Computed values

GaP in P6_3mc, (0001) I2 intrinsic stacking fault
functional: LDA on r2SCAN geometries
−eΔφ across the fault, going toward the cation face (φ = electrostatic potential): 0.015 eV

surface step SiClN(CH3)2(ads) → SiN(CH3)2(ads) + Cl(ads) on CsCl-structured RuSi(110) with mixed Ru/Si termination
functional: rev-vdW-DF2
r(Si···Cl) of the scissile bond in the transition structure: 2.56 angstrom
transition-state imaginary-mode wavenumber with immobile slab atoms, sign dropped: 109 cm^-1
Bader charge on the adsorbate in the transition state (net): 0.11 e
zero-point energy correction to the forward activation energy: -0.05 eV

a-InGaZnO4 surface, OH coverage 6.9 nm⁻², reaction O-AlMeCl* + H2O → O-AlCl(OH)* + CH4 (co-reactant's ligand exchange; following O-H* + AlMe2Cl → O-AlMeCl* + CH4; the grafted Al is bonded to one O and one OH of the surface), in-plane supercell area 1.16 nm²
functional: transition-state theory on RPBE//r2SCAN+rVV10
remark: r2SCAN+rVV10 missed its lab check on barriers; a higher saddle may lie on the way; one patch of a glass that a learned potential made; other bonds change too; the barrier may be largely the molecule's release from another site
log10 k (s⁻¹) for barrier crossing from the adsorbed state, 300 °C: 3.5

Br ligand loss on Al/Sc-terminated Al3Sc(111) (Al(CH3CH(CH2)CH3)Br2* → Al(CH3CH(CH2)CH3)Br* + Br*)
functional: rev-vdW-DF2
r(Al···Br) of the scissile bond in the transition structure: 3.25 angstrom
transition-state imaginary-mode wavenumber with immobile slab atoms, sign dropped: 29 cm^-1
Bader charge on the adsorbate in the transition state (net): -0.99 e
zero-point energy correction to the forward activation energy: 0.00 eV

amorphous InGaZnO_x (In/Ga/Zn molar ratio 1/4/1), O atom (bonded to 2 In and 1 Ga; 3.96 Å from the defect) at an O vacancy (charge 0; the missing O was bonded to 1 In and 2 Ga; nearest metals Ga at 1.3 Å, Ga at 1.6 Å, In at 2.2 Å, In at 3.4 Å and Ga at 3.4 Å)
functional: r2SCAN meta-GGA
remark: not checked against measurements; a learned potential made the glass; with the core hole its sign may differ
initial-state O 1s core-level shift (CLS) from the mean O binding energy in the defect-free film: -0.94 eV
O 1s binding energy shift in the initial-state approximation, relative to the same atom without the defect: -0.01 eV

monoclinic (P21/c) HfO2 with Sr on 6.25% of the cation sites and compensating vacancies on 3.12% of the O sites, clamped to the polar phase's (111) plane at 0% biaxial strain, in its own lowest orientation, one quasi-random Hf30Sr2O62 cell
functional: r2SCAN+rVV10
remark: not checked against measurements; the monoclinic phase is strongly distorted
εr^S (static, mean): 23.7
εr,⊥ (static, clamped), long axis ~55° and twofold axis ~55° to the film's normal, normal within its acute angle: 20.1
mean electronic dielectric constant: 4.46
lowest eigenvalue of the clamped static dielectric tensor: 17.2
intermediate principal clamped static permittivity ε^S: 21.8
ε_max^S (static, largest principal value): 31.9

Fe6 cluster adsorbed on clean TiN(100), no reaction with the surface
functional: r2SCAN+rVV10
remark: this method missed its lab check
energy of the heaped or upright form less the flat-lying form: -0.22 eV

the aqueous cleavage of the Si-O bond of Si(CH3)(OH)2-OSiH3 (a cluster model of a low-k organosilicate) by F⁻, 3 further explicit waters, etchant at 1 mol/L, associative path
functional: LC-ωPBE-D3(BJ)/SMD//B3LYP-D4
remark: this method missed its lab check; the change with temperature is unreliable
log10 k (Eyring, per bond, k in s⁻¹, 80 °C, 1 M etchant): 0.0

α-Al2O3 in R-3c, interstitial Ti
functional: HSE06 hybrid DFT
remark: a lower state may be missing; the guest may have taken a host atom's site; less sure for a partly filled d or f shell; the host's gap may be too narrow; this method missed its lab check
(4+/3+) defect level above the top of the valence band: 2.79 eV
(4+/3+) defect level below the bottom of the conduction band: 5.32 eV
(3+/2+) defect level above the top of the valence band: 4.99 eV
(3+/2+) defect level below the bottom of the conduction band: 3.12 eV

Be-doped wurtzite Zn0.67Mg0.33O with Be on 16.7% of cation sites, σ = 0, single SQS configuration, Zn24Mg16Be8O48
functional: DFT-LDA
remark: the same calculation in r2SCAN+rVV10 missed its lab check
high-frequency relative permittivity ε∞ perpendicular to c: 3.73
electronic contribution-only relative permittivity ε∞,33, 3 ∥ c: 3.82

amorphous In-Ga oxide (In:Ga = 2:1), O atom (bonded to 2 In and 2 Ga; 2.91 Å from the defect) at interstitial H (charge +1; as a hydroxyl; nearest metals Ga at 2.5 Å, Ga at 2.6 Å, Ga at 2.6 Å, In at 2.8 Å and In at 2.9 Å)
functional: HSE06 on r2SCAN geometries
remark: such values missed their lab check; a learned potential made the glass
C_Q(¹⁷O): -2.41 MHz

β-Si3N4 in P63/m, Sb on Si's site, charge 0, spin 1/2, about Cs symmetry, nucleus: N with 3 Si at 1.75 Å, 2.92 Å from the atom with the most spin
functional: PBEsol on HSE06 geometries
remark: this charge is never the stable one
¹⁴N isotropic hyperfine coupling constant: 5.47 MHz
axial part b of the ¹⁴N hyperfine interaction (A∥ = a_iso + 2b): 1.41 MHz
quadrupolar coupling constant CQ for nitrogen-14: -1.91 MHz
Voronoi spin population of the atom: 0.041 electrons